Simulation summary

cubic IrSn2 [Fm-3m, cubic] by r2SCAN meta-GGA -> mass density 11.06 g/cm³, energy above the lowest-energy combination of other phases -45 meV/atom, energy of cohesion 4.85 eV atom⁻¹, density of states at the Fermi energy 0.40 per eV per atom
cubic RaHfO3 [Pm-3m, cubic] by r2SCAN meta-GGA -> mass density 10.01 g/cm³, energy above the lowest-energy combination of other phases -55 meV/atom, energy of cohesion 6.84 eV atom⁻¹
hexagonal CaNi2Al [P63/mmc, hexagonal] by r2SCAN meta-GGA -> mass density 4.25 g/cm³, energy above the lowest-energy combination of other phases 41 meV/atom, energy of cohesion 4.10 eV atom⁻¹, density of states at the Fermi energy 0.58 per eV per atom
hexagonal ErFe3Ge2 [P6/mmm, hexagonal] by r2SCAN meta-GGA -> mass density 8.76 g/cm³, energy above the lowest-energy combination of other phases 84 meV/atom, density of states at the Fermi energy 0.23 per eV per atom
orthorhombic Y2Ag7 [Cmcm, orthorhombic] by r2SCAN meta-GGA -> mass density 8.62 g/cm³, energy above the lowest-energy combination of other phases 27 meV/atom, energy of cohesion 3.36 eV atom⁻¹, density of states at the Fermi energy 0.65 per eV per atom
hexagonal WOs3 [P63/mmc, hexagonal] by r2SCAN meta-GGA -> mass density 21.68 g/cm³, energy above the lowest-energy combination of other phases -4 meV/atom, energy of cohesion 8.13 eV atom⁻¹, density of states at the Fermi energy 0.79 per eV per atom
triclinic InMo7(P2O7)8 [P-1, triclinic] by r²SCAN+U -> mass density 3.46 g/cm³, energy above the lowest-energy combination of other phases 6 meV/atom
B2 YZn [Pm-3m, cubic] by r2SCAN meta-GGA -> mass density 5.65 g/cm³, energy above the lowest-energy combination of other phases -24 meV/atom, energy of cohesion 3.19 eV atom⁻¹, density of states at the Fermi energy 0.93 per eV per atom
monoclinic Sr5Fe5O14 [C2/m, monoclinic] by r2SCAN meta-GGA -> mass density 5.45 g/cm³, energy above the lowest-energy combination of other phases 3 meV/atom, energy of cohesion 5.33 eV atom⁻¹, density of states at the Fermi energy 0.07 per eV per atom
orthorhombic Ag2GeSeS2 [Imm2, orthorhombic] by r²SCAN+rVV10 -> mass density 5.16 g/cm³, energy above the lowest-energy combination of other phases 26 meV/atom, energy of cohesion 3.46 eV atom⁻¹
orthorhombic Ca2MgBi2 [Cmc21, orthorhombic] by r²SCAN+rVV10 -> mass density 5.61 g/cm³, energy above the lowest-energy combination of other phases -22 meV/atom, energy of cohesion 3.16 eV atom⁻¹
cubic rhodium metal [Fm-3m, cubic] by r²SCAN+rVV10 -> mass density 12.58 g/cm³, energy of cohesion 5.82 eV atom⁻¹, density of states at the Fermi energy 1.221 per eV per atom [expt.: density 12.41 g/cm³ (ccp, 293 K), cohesive energy 5.772 eV per atom (atomisation enthalpy at 298 K)]
NdIr3B2 [P6/mmm] by r2SCAN meta-GGA -> mass density 15.00 g/cm³, energy above the lowest-energy combination of other phases 31 meV/atom, density of states at the Fermi energy 0.36 per eV per atom
SbAsSe3 [Pnma] by r²SCAN+rVV10 -> mass density 5.46 g/cm³, energy above the lowest-energy combination of other phases 25 meV/atom, energy of cohesion 2.98 eV atom⁻¹
tetragonal lithium hexafluoroplatinate(IV) [P42/mnm, tetragonal] by r²SCAN+rVV10 -> mass density 5.61 g/cm³, energy above the lowest-energy combination of other phases -112 meV/atom, energy of cohesion 4.00 eV atom⁻¹ [expt.: Li2PtF6 (Na2SnF6 type, P21/c): density 5.33 g/cm³ (direct density measurement)]
Cr2AlC MAX phase [P63/mmc], no spin by r2SCAN meta-GGA -> mass density 5.45 g/cm³, energy of cohesion 4.61 eV atom⁻¹, density of states at the Fermi energy 0.673 per eV per atom [expt.: Cr2AlC (211 MAX phase, P63/mmc): density 5.24 g/cm³]
cubic Ni3In7 [Im-3m, cubic] by r2SCAN meta-GGA -> mass density 8.40 g/cm³, energy above the lowest-energy combination of other phases -17 meV/atom, energy of cohesion 3.25 eV atom⁻¹, density of states at the Fermi energy 0.21 per eV per atom
orthorhombic SrZnSb2 [Pnma, orthorhombic] by r2SCAN meta-GGA -> mass density 5.84 g/cm³, energy above the lowest-energy combination of other phases -6 meV/atom, energy of cohesion 2.78 eV atom⁻¹, density of states at the Fermi energy 0.05 per eV per atom
tetragonal MgBeTe2 [I-42d, tetragonal] by r²SCAN+rVV10 -> mass density 4.35 g/cm³, energy above the lowest-energy combination of other phases 37 meV/atom, energy of cohesion 3.37 eV atom⁻¹
La3B2N4 [Immm], no spin by r2SCAN meta-GGA -> mass density 6.40 g/cm³, energy of cohesion 6.33 eV atom⁻¹, density of states at the Fermi energy 0.117 per eV per atom [expt.: La3B2N4 (orthorhombic, Immm): density 6.42 g/cm³ (calculated from X-ray cell, X-ray diffraction)]
rhombohedral CdIn4As4S [R3m, rhombohedral] by r²SCAN+rVV10 -> mass density 5.44 g/cm³, energy above the lowest-energy combination of other phases 13 meV/atom, energy of cohesion 3.16 eV atom⁻¹
Sr3Ga2O6 [R3c] by r²SCAN+U -> mass density 4.69 g/cm³, energy above the lowest-energy combination of other phases 19 meV/atom
trigonal Ta8Nb8C6F [P3m1, trigonal], spin polarisation off by r2SCAN meta-GGA -> mass density 11.36 g/cm³, energy of cohesion 7.52 eV atom⁻¹, density of states at the Fermi energy 0.615 per eV per atom
orthorhombic CuCdVO4 [Cmcm, orthorhombic] by DFT (PBEsol) -> mass density 5.61 g/cm³
NiAs-type PtPb by r2SCAN meta-GGA -> mass density 14.95 g/cm³, energy above the lowest-energy combination of other phases -58 meV/atom, energy of cohesion 4.54 eV atom⁻¹, density of states at the Fermi energy 0.48 per eV per atom
orthorhombic TaV2C [Cmcm, orthorhombic] by r2SCAN meta-GGA -> mass density 9.71 g/cm³, energy of cohesion 6.63 eV atom⁻¹, density of states at the Fermi energy 0.563 per eV per atom
tetragonal BaAg2GeS4 [I-42m, tetragonal] by r²SCAN+rVV10 -> mass density 4.95 g/cm³, energy above the lowest-energy combination of other phases -31 meV/atom, energy of cohesion 4.04 eV atom⁻¹ [expt.: density 4.93 g/cm³ (tetragonal, calculated from X-ray cell)]
monoclinic gallium(III) selenide by r2SCAN meta-GGA -> mass density 4.96 g/cm³, energy above the lowest-energy combination of other phases -21 meV/atom, energy of cohesion 3.35 eV atom⁻¹ [expt.: Ga2Se3 (phase not stated): cohesive energy 3.37 eV per atom (heats of formation)]
wolframite indium tantalate [P2/c, monoclinic] by r²SCAN+rVV10 -> mass density 8.31 g/cm³, energy above the lowest-energy combination of other phases -62 meV/atom, energy of cohesion 6.41 eV atom⁻¹
Sc6GeTe5 [P-62m] by r2SCAN meta-GGA -> mass density 5.40 g/cm³, energy above the lowest-energy combination of other phases -4 meV/atom, energy of cohesion 4.59 eV atom⁻¹, density of states at the Fermi energy 0.50 per eV per atom
hexagonal Hf2CoAl3 [P63/mmc, hexagonal] by r2SCAN meta-GGA -> mass density 8.53 g/cm³, energy above the lowest-energy combination of other phases 0 meV/atom, energy of cohesion 5.23 eV atom⁻¹, density of states at the Fermi energy 0.50 per eV per atom
tetragonal PdCd [P4/mmm, tetragonal] by r2SCAN meta-GGA -> mass density 10.74 g/cm³, energy above the lowest-energy combination of other phases -51 meV/atom, energy of cohesion 3.04 eV atom⁻¹, density of states at the Fermi energy 0.24 per eV per atom